First-principles data

Crystal  Symmetry  System  Functional  Energy of cleavage [J/m²]
Ge2SeTe  P2_1/m  two-dimensional structure, 1-layer slab  rev-vdW-DF2  0.49
HfPtS4  P2/m  sheet, 2 layers  PBE+D3(BJ)  0.34